ordered Sn0.5Si0.5O2 (No. 65), -1.5% isotropic strain within the (001) plane by PET-MAD-S 1.6 (machine-learned potential) -> minimum optical phonon frequency ω_min at the Γ point (imaginary modes negative) 145.2 cm^-1
AgAl (No. 187), +0.8% [0001] uniaxial strain by PBE -> minimum optical phonon frequency ω_min at the Γ point (imaginary modes negative) 122.1 cm^-1
CdO (No. 225), -0.8% [110] uniaxial strain by PBEsol -> minimum optical phonon frequency ω_min at the Γ point (imaginary modes negative) 242.9 cm^-1
Zr2Au (I4/mmm) by r²SCAN -> minimum optical phonon frequency ω_min at the Γ point (imaginary modes negative) 86.72 cm^-1
ordered AuCl0.5I0.5 (No. 99) by PBE+D3(BJ) -> minimum optical phonon frequency ω_min at the Γ point (imaginary modes negative) -96.02 cm^-1
TaNbP2 (Imm2), +3% biaxial strain in the (100) plane by PBEsol -> minimum optical phonon frequency ω_min at the Γ point (imaginary modes negative) 157.6 cm^-1
AlGaNSb (No. 160) by PET-OMat-S (machine-learned potential) -> minimum optical phonon frequency ω_min at the Γ point (imaginary modes negative) -26.44 cm^-1
ordered Cd0.25Hg0.25Zn0.5S (No. 156), +2.4% (0001) biaxial strain, out-of-plane dimension fixed by PBEsol -> minimum optical phonon frequency ω_min at the Γ point (imaginary modes negative) 29.31 cm^-1
N2NbV (No. 25), -0.8% isotropic strain within the (001) plane by SevenNet-l3i5 (machine-learned potential) -> minimum optical phonon frequency ω_min at the Γ point (imaginary modes negative) -99.13 cm^-1
Au2CuSn3 (P63/mcm) by PBEsol -> minimum optical phonon frequency ω_min at the Γ point (imaginary modes negative) 39.68 cm^-1
RbSbF6 (R-3), on the lattice of CsSbF6 by PBEsol -> minimum optical phonon frequency ω_min at the Γ point (imaginary modes negative) 32.84 cm^-1
AuCu2 (No. 164), -3% axial strain along [0001] at fixed cross-section by EAM (force field) -> minimum optical phonon frequency ω_min at the Γ point (imaginary modes negative) 89.94 cm^-1
Cd2PbSSe2 (No. 164), +2.4% isotropic strain within the (0001) plane by WC -> minimum optical phonon frequency ω_min at the Γ point (imaginary modes negative) 52.18 cm^-1
Cd2MgSSe2 (No. 44) by PET-OMAD-S (machine-learned potential) -> minimum optical phonon frequency ω_min at the Γ point (imaginary modes negative) 40.76 cm^-1
PbAl2ZrO6 (R32) by SevenNet-0+D3(BJ) (machine-learned potential) -> minimum optical phonon frequency ω_min at the Γ point (imaginary modes negative) -221.2 cm^-1
PbTe2Zn (No. 115) by PBEsol -> minimum optical phonon frequency ω_min at the Γ point (imaginary modes negative) 30.19 cm^-1
In2O3 (No. 160) by PBEsol -> minimum optical phonon frequency ω_min at the Γ point (imaginary modes negative) 90.59 cm^-1
Ga2AlP3 (P3m1) by PBEsol -> minimum optical phonon frequency ω_min at the Γ point (imaginary modes negative) 70.53 cm^-1
BaHSiTl (No. 156) by PBEsol -> minimum optical phonon frequency ω_min at the Γ point (imaginary modes negative) 82.58 cm^-1
Y2ScInN4 (Cm), -2% biaxial strain in the (001) plane by PBEsol -> minimum optical phonon frequency ω_min at the Γ point (imaginary modes negative) 117.2 cm^-1, orientationally averaged electronic relative permittivity εr,∞ 9.464, zero-frequency electronic refractive index (directional average) 3.076
N2SSeTi (No. 119) by PET-MAD-S 1.6 (machine-learned potential) -> minimum optical phonon frequency ω_min at the Γ point (imaginary modes negative) -184.2 cm^-1
OSSn (No. 156) by vdW-DF -> minimum optical phonon frequency ω_min at the Γ point (imaginary modes negative) 214.7 cm^-1
S2Ti (No. 164) by LDA -> minimum optical phonon frequency ω_min at the Γ point (imaginary modes negative) 176.5 cm^-1
O4SiTi (No. 187), -0.5% [11-20] uniaxial strain by PBE -> minimum optical phonon frequency ω_min at the Γ point (imaginary modes negative) -33.87 cm^-1, orientationally averaged electronic relative permittivity εr,∞ 2.593, zero-frequency electronic refractive index (directional average) 1.610